First-principles data

## scission of chemisorbed CH$_3$NC(CH$_3$)NCH$_2$ into adsorbed CH$_3$NC(CH$_3$)NCH and adsorbed H on CsCl-type RuSi(110) with Ru/Si termination
r2SCAN+rVV10//rev-vdW-DF2 results
remark: the same calculation in rev-vdW-DF2 missed its lab check
activation energy from the adsorbed reactant: 0.68 eV
transition-state energy referenced to the vapour-phase reactant: -1.79 eV

## amorphous SiCN:H with a hydrogen content of 39 at.% (simulation cell Si$_{36}$N$_{22}$C$_{28}$H$_{54}$), reaction Si-N + HF → Si-F + H-N of one molecule with one Si-N bond, at one 1.73 Å bond picked as typical, with the attacked Si bonded to 1 H and 3 N, and the leaving N to 3 Si at angles of 100° and 131° to the bond, with the molecule beside it, before it reacts
r2SCAN+rVV10 results
remark: the glass is a bond-switching model
d(Si–N) between the attacked and leaving atoms: 1.72 angstrom
r(Si_attacked–F_molecule): 3.38 angstrom
separation between the incoming molecule's F and the transferred H: 0.99 angstrom
N(leaving)–H(transferred) distance: 3.02 angstrom